{"formula": "MoO2Cl2* dissociation to MoOCl2* + O* at the (110) surface of molybdenum", "xc": "rev-vdW-DF2", "remark": "this method puts whole depositions too far uphill", "reaction energy with each species adsorbed separately [eV]": -0.33}
{"formula": "Ti(NH2)(HI)(ads) → Ti(NH2)(ads) + HI(ads) on mixed-terminated (N/Ti) TiN(100)", "xc": "r2SCAN+rVV10//rev-vdW-DF2", "remark": "this method puts whole depositions too far uphill", "reaction energy with each species adsorbed separately [eV]": 0.58}
{"formula": "splitting of chemisorbed AlBrCl3 into adsorbed AlBrCl2 and a chlorine adatom on Al-terminated Al3Ta(110)", "xc": "r2SCAN+rVV10//rev-vdW-DF2", "remark": "this method puts whole depositions too far uphill", "reaction energy with each species adsorbed separately [eV]": -0.20}
{"formula": "Ti(CH3C(CH3)O)* → Ti* + CH3C(CH3)O* on the Al-terminated Al3Ti(110) surface", "xc": "rev-vdW-DF2", "remark": "this method puts whole depositions too far uphill", "reaction energy with each species adsorbed separately [eV]": 1.09}
{"formula": "SiCl3CH3(ads) → CH3(ads) + SiCl3(ads) on W(110)", "xc": "rev-vdW-DF2", "remark": "not checked against measurements", "reaction energy with each species adsorbed separately [eV]": -1.67}
{"formula": "step in which adsorbed Al(CH3)2 and adsorbed IrCl(CO)3 react to give adsorbed Al(CH3)2Cl and adsorbed Ir(CO)3 on Al/Ir-terminated IrAl(110)", "xc": "optB88-vdW//rev-vdW-DF2", "remark": "this method puts whole depositions too far uphill", "reaction energy with each species adsorbed separately [eV]": -0.96}
{"formula": "dissociation of adsorbed CH3C(C)CHCC to adsorbed CH3C(C)CHC and C on the Ru(0001) surface with atomic oxygen preadsorbed at a coverage of 11.8 nm⁻²", "case": "slab cell with a surface area of 1.02 nm²", "xc": "rev-vdW-DF2", "remark": "not checked against measurements", "reaction energy with each species adsorbed separately [eV]": 0.70}
{"formula": "porous organosilicate glass (SiCOH) with two methyl groups to three Si (modelled as Si27C18O45H54)", "case": "reaction Si-O + HF → Si-F + H-O of one molecule with one Si-O bond, lowest found in a search over such bonds", "xc": "rev-vdW-DF2 on r2SCAN+rVV10 geometries", "remark": "the same calculation in r2SCAN+rVV10 missed its lab check on reaction energies; the glass is a bond-switching model", "net reaction energy E_rxn (reference: molecule in vacuum and empty glass matrix, negative values favorable) [eV]": -0.63}
{"formula": "splitting of chemisorbed CHOH into adsorbed COH and a hydrogen adatom on Si-terminated NbSi2(10-12)", "xc": "optB88-vdW//rev-vdW-DF2", "remark": "not checked against measurements; the surface itself rearranges", "reaction energy with each species adsorbed separately [eV]": 0.03}
{"formula": "reaction Rh(cod)* → Rh(cyclo[CH2CH2CHCHCH2CHCHCH])* + H* on Rh(111) precovered with 4.0 N per nm²", "case": "1.01 nm² cell, cod: 1,5-cyclooctadiene", "xc": "RPBE//rev-vdW-DF2", "remark": "this method puts whole depositions too far uphill", "reaction energy with each species adsorbed separately [eV]": 0.74}
{"formula": "a-SiBCN (8 at.% H, Si28B24N54C8H10 supercell)", "case": "reaction Si-N + H2 → Si-H + H-N of one molecule with one Si-N bond, one Si–N bond (1.97 Å, chosen for a low saddle-point energy), Si under attack 4-fold coordinated by N, leaving N shared by 1 B and 3 Si at 82°, 106° and 126° to the bond", "xc": "r2SCAN+rVV10", "remark": "this method missed its lab check on reaction energies; the glass is a bond-switching model; this glass's gap and easiest reactions may be those of defects", "net reaction energy E_rxn (reference: molecule in vacuum and empty glass matrix, negative values favorable) [eV]": -0.05}
{"formula": "amorphous InGaZnO4 surface with an OH density of 6.9 nm⁻²", "case": "reaction O-H* + SiMe3(NMe2) → O-SiMe3* + HNMe2 (SiMe3(NMe2) = (dimethylamino)trimethylsilane), in-plane cell area 1.16 nm²", "xc": "r2SCAN+rVV10", "remark": "not checked against measurements; one patch of a glass that a learned potential made; the slab has a lower form", "reaction energy from the separated reactants to the adsorbed products [eV]": -1.50, "ΔEr for non-interacting reactants going to non-interacting products [eV]": -0.93, "energy required to desorb the gaseous product [eV]": 0.56}
{"formula": "SiCl4* dissociation to SiCl3* + Cl* at the (0001) surface of cobalt", "xc": "optB88-vdW//rev-vdW-DF2", "remark": "not checked against measurements", "reaction energy with each species adsorbed separately [eV]": -1.60}
{"formula": "SiHF2* dissociation to SiF2* + H* at the (111) surface of iridium", "xc": "optB88-vdW//rev-vdW-DF2", "remark": "not checked against measurements", "reaction energy with each species adsorbed separately [eV]": -0.91}
{"formula": "dissociation of adsorbed CHCCH into adsorbed CHC and CH on the Si-terminated TaSi2(10-12) surface", "xc": "RPBE//rev-vdW-DF2", "remark": "not checked against measurements; the surface itself rearranges", "reaction energy with each species adsorbed separately [eV]": -0.20}
{"formula": "surface reaction CHCHCCHC(ads) → CHCCCHC(ads) + H(ads) on C49-TiSi2(021) with Si termination (lattice parameters a < c < b)", "xc": "optB88-vdW//rev-vdW-DF2", "remark": "not checked against measurements; the surface itself rearranges", "reaction energy with each species adsorbed separately [eV]": 0.61}
{"formula": "the reaction MoO(NH3)(OH)* → MoO(NH3)* + OH* on Mo/N-terminated β-Mo2N(001)", "xc": "rev-vdW-DF2", "remark": "this method puts whole depositions too far uphill", "reaction energy with each species adsorbed separately [eV]": 0.95}
{"formula": "hydroxylated α-cristobalite SiO2(101) with 4.9 single silanols per nm²", "case": "reaction O-H* + B2H6 → O-B2H5* + H2 (first ligand exchange), in-plane supercell area 1.63 nm²", "xc": "HSE06-D3(BJ)//r2SCAN+rVV10", "remark": "not checked against measurements; other bonds change too", "energy change on going from the separated reactants to the separated products [eV]": 0.12, "reaction energy ΔE, separated reactants → adsorbed products (before desorption) [eV]": 0.02, "energy of desorption of the gaseous product [eV]": 0.10}
{"formula": "otherwise H-terminated Si(001)-(2×1) with nonrebonded SB steps", "case": "reaction Cl* + H* → HCl(g) (recombinative desorption) at two neighbouring atoms of a step's edge (Si-Cl and Si-H), in-plane supercell area 4.73 nm²", "xc": "r2SCAN+rVV10", "remark": "not checked against measurements; its electronic state is in doubt", "reaction energy to the separated products [eV]": 3.11}
{"formula": "amorphous Si3N4", "case": "reaction Si-N + HF → Si-F + H-N of one molecule with one Si-N bond, at one 1.78 Å bond picked for a low transition state, with the attacked Si bonded to 4 N, and the leaving N to 3 Si at angles of 116° and 125° to the bond", "xc": "r2SCAN on r2SCAN+rVV10 geometries", "remark": "the same calculation in r2SCAN+rVV10 missed its lab check on reaction energies; a learned potential made the glass; the attacked bond doesn't fully break", "net reaction energy E_rxn (reference: molecule in vacuum and empty glass matrix, negative values favorable) [eV]": -0.24}
{"formula": "CF3CCHC(CF3)O* → CF3CCHC(CF2)O* + F* on the Al-terminated θ-CuAl2(001) surface", "xc": "r2SCAN+rVV10//rev-vdW-DF2", "remark": "not checked against measurements; the surface itself rearranges", "reaction energy with each species adsorbed separately [eV]": -1.88}
{"formula": "elementary reaction TaI2* + H* → TaI* + HI* on ε-TaN(10-11) with N termination", "xc": "RPBE//rev-vdW-DF2", "remark": "this method puts whole depositions too far uphill", "reaction energy with each species adsorbed separately [eV]": 1.98}
{"formula": "SiClN(CH3)2(ads) → N(CH3)2(ads) + SiCl(ads) on mixed-terminated (Co/Si) CoSi(100)", "xc": "optB88-vdW//rev-vdW-DF2", "remark": "not checked against measurements", "reaction energy with each species adsorbed separately [eV]": 0.14}
{"formula": "Cu(111) (clean surface)", "case": "reaction [C2H5O]* + Hf(MeCp)2Me(OMe) → Me* + [C2H5O]Hf(MeCp)2(OMe) (Hf(MeCp)2Me(OMe) = methoxo(methyl)bis(methylcyclopentadienyl)hafnium) at a full inhibitor layer of ethanol (bound by EtOH → C2H5O* + ½ H2; 4.7 per nm²), less one molecule per cell,, in-plane cell area 1.48 nm²", "xc": "r2SCAN+rVV10", "remark": "not checked against measurements", "reaction energy from the separated reactants to the adsorbed products [eV]": -1.35, "ΔEr for non-interacting reactants going to non-interacting products [eV]": -0.54}